Calculated properties

[HSE06 on r²SCAN+rVV10 geometries] O vacancy at the 180° domain wall on (010) in polar orthorhombic (Pca2₁) ZrO2, Pbca-like wall, tetragonal mode reversed, polar layers in registry, charge state +2, defect at (0.25, 0.25, 0.25) in the nonpolar parent cell, 4-fold coordinated O site, one defect per 54 Å² of wall, wall motion with O passing through the cation plane (remark: not checked against measurements; uncorrected for its images' field, which can attract the wall): domain-wall step barrier through the defect, easier direction = 1.229 eV, energy barrier for the domain wall to step through the defect in the harder direction = 1.316 eV, highest overall energy barrier for domain-wall motion past the defect in the easier direction = 1.398 eV, ΔE_barrier for the DW to pass the defect, overall, harder direction = 1.400 eV
[LDA on r²SCAN+rVV10 geometries] wurtzite AlN with Ga replacing Al at the 180° domain wall on (11-20), armchair inversion domain wall, charge state q = 0, areal defect density 1/(107 Å²), flat-wall motion (remark: not checked against measurements): domain-wall step barrier through the defect, easier direction = 1.951 eV, energy barrier for the domain wall to step through the defect in the harder direction = 1.951 eV, highest overall energy barrier for domain-wall motion past the defect in the easier direction = 2.054 eV, ΔE_barrier for the DW to pass the defect, overall, harder direction = 2.054 eV, clean-wall barrier for an equal wall area = 1.946 eV
[r²SCAN on r²SCAN+rVV10 geometries] Co in place of Zn at the 180° domain wall on (21-30) in wurtzite ZnO, an IDB* with a kink every 2½ cells, whose step moves those kinks, charge 0, one defect per 89 Å² of wall (remark: not checked against measurements): domain-wall step barrier through the defect, easier direction = 0.539 eV, energy barrier for the domain wall to step through the defect in the harder direction = 0.540 eV, highest overall energy barrier for domain-wall motion past the defect in the easier direction = 0.539 eV, ΔE_barrier for the DW to pass the defect, overall, harder direction = 0.543 eV, clean-wall barrier for an equal wall area = 0.486 eV
[PBEsol on r²SCAN+rVV10 geometries] Zr-on-Hf substitutional defect at a head-to-tail 90° domain wall parallel to (011) in polar o-phase (Pca21) HfO2, (a,c,b) twin with b and c interchanged, q = 0, defect site (0.5, 0.5, 0) in the nonpolar reference cell, 1 defect per 74 Å² of DW, DW migration with each O staying inside its cation tetrahedron (remark: not checked against measurements): domain-wall step barrier through the defect, easier direction = 0.057 eV, energy barrier for the domain wall to step through the defect in the harder direction = 0.098 eV, highest overall energy barrier for domain-wall motion past the defect in the easier direction = 0.122 eV, ΔE_barrier for the DW to pass the defect, overall, harder direction = 0.123 eV, clean-wall barrier for an equal wall area = 0.079 eV
[HSE06 on r²SCAN+rVV10 geometries] Al in place of Hf paired with a vacancy of O at the 180° domain wall on (010) in polar orthorhombic (Pca21) HfO2, with the tetragonal pattern reversed and the polar layers in register, which is locally Pbca, charge +1, defect at (0, 0, 0) and (-0.25, -0.25, -0.25) of the non-polar parent's cell, 3-fold O site, one defect per 53 Å² of wall, wall moving with oxygen crossing the cation plane (remark: not checked against measurements; the defect partly reverses its neighbours; the defect changes its form as the wall passes; a layer can be half reversed, so the wall's places are only nominal; uncorrected for its images' field, which can attract the wall): domain-wall step barrier through the defect, easier direction = 0.862 eV, energy barrier for the domain wall to step through the defect in the harder direction = 0.971 eV, highest overall energy barrier for domain-wall motion past the defect in the easier direction = 1.127 eV, ΔE_barrier for the DW to pass the defect, overall, harder direction = 1.366 eV
[HSE06 on r²SCAN+rVV10 geometries] wurtzite AlN with Hf replacing Al at the 180° domain wall on (10-10), zigzag IDB* kept flat while moving past a defect of charge +1, one per 93 Å² of wall, crystal biaxially strained by +2% in the basal plane (remark: not checked against measurements; uncorrected for its images' field, which can attract the wall): domain-wall step barrier through the defect, easier direction = 2.230 eV, energy barrier for the domain wall to step through the defect in the harder direction = 2.273 eV, highest overall energy barrier for domain-wall motion past the defect in the easier direction = 2.569 eV, ΔE_barrier for the DW to pass the defect, overall, harder direction = 2.614 eV
[HSE06 on r²SCAN+rVV10 geometries] zirconium substituted on the hafnium site at the 180° domain wall on (010) in ferroelectric Pca2_1 Hf0.5Zr0.5O2, with the tetragonal pattern kept and the polar layers in register, cations ordered in planes that alternate along c, at +1% biaxial strain across the polar axis, charge 0, defect at (0, 0, 0) of the non-polar parent's cell, one defect per 53 Å² of wall, wall moving with oxygen staying in its cation tetrahedron (remark: not checked against measurements): domain-wall step barrier through the defect, easier direction = 0.157 eV, energy barrier for the domain wall to step through the defect in the harder direction = 0.172 eV, highest overall energy barrier for domain-wall motion past the defect in the easier direction = 0.222 eV, ΔE_barrier for the DW to pass the defect, overall, harder direction = 0.223 eV, clean-wall barrier for an equal wall area = 0.206 eV
[HSE06 on r²SCAN+rVV10 geometries] La in place of Hf at the 180° domain wall on (010) in polar orthorhombic (Pca21) HfO2, with the tetragonal pattern reversed and the polar layers in register, which is locally Pbca, charge -1, defect at (0, 0, 0) of the non-polar parent's cell, one defect per 53 Å² of wall, wall moving with oxygen staying in its cation tetrahedron (remark: not checked against measurements; uncorrected for its images' field, which can attract the wall): domain-wall step barrier through the defect, easier direction = 1.765 eV, energy barrier for the domain wall to step through the defect in the harder direction = 1.836 eV, highest overall energy barrier for domain-wall motion past the defect in the easier direction = 2.127 eV, ΔE_barrier for the DW to pass the defect, overall, harder direction = 2.197 eV
[r²SCAN+rVV10] Ca in place of Ga at the 180° domain wall on (21-30) in wurtzite GaN, an IDB* with a kink every 2½ cells, whose step moves those kinks, charge -1, one defect per 87 Å² of wall (remark: not checked against measurements; uncorrected for its images' field, which can attract the wall): domain-wall step barrier through the defect, easier direction = 0.873 eV, energy barrier for the domain wall to step through the defect in the harder direction = 0.889 eV, highest overall energy barrier for domain-wall motion past the defect in the easier direction = 1.390 eV, ΔE_barrier for the DW to pass the defect, overall, harder direction = 1.475 eV
[r²SCAN on r²SCAN+rVV10 geometries] wurtzite GaN with Si replacing Ga at the 180° domain wall on (10-10), IDB* (zigzag) domain wall, total defect charge q = +1, one per 99 Å² of wall area, no bowing or kinks during wall motion (remark: not checked against measurements; uncorrected for its images' field, which can attract the wall): domain-wall step barrier through the defect, easier direction = 3.797 eV, energy barrier for the domain wall to step through the defect in the harder direction = 3.958 eV, highest overall energy barrier for domain-wall motion past the defect in the easier direction = 3.797 eV, ΔE_barrier for the DW to pass the defect, overall, harder direction = 3.958 eV
[LDA on r²SCAN+rVV10 geometries] germanium substituted on the zirconium site at the 180° domain wall on (010) in ferroelectric Pca2_1 ZrO2, Pbca-like wall, tetragonal mode reversed, polar layers in registry, charge state 0, defect at (0, 0, 0) in the nonpolar parent cell, one defect per 54 Å² of wall, wall motion with O passing through the cation plane (remark: not checked against measurements): domain-wall step barrier through the defect, easier direction = 0.491 eV, energy barrier for the domain wall to step through the defect in the harder direction = 0.755 eV, highest overall energy barrier for domain-wall motion past the defect in the easier direction = 1.007 eV, ΔE_barrier for the DW to pass the defect, overall, harder direction = 1.007 eV, clean-wall barrier for an equal wall area = 0.690 eV
[r²SCAN+rVV10] wurtzite AlN with S replacing N at the 180° domain wall on (10-10), IDB* (zigzag) domain wall, total defect charge q = +1, one per 93 Å² of wall area, no bowing or kinks during wall motion (remark: not checked against measurements; uncorrected for its images' field, which can attract the wall): domain-wall step barrier through the defect, easier direction = 3.453 eV, energy barrier for the domain wall to step through the defect in the harder direction = 3.636 eV, highest overall energy barrier for domain-wall motion past the defect in the easier direction = 3.700 eV, ΔE_barrier for the DW to pass the defect, overall, harder direction = 3.779 eV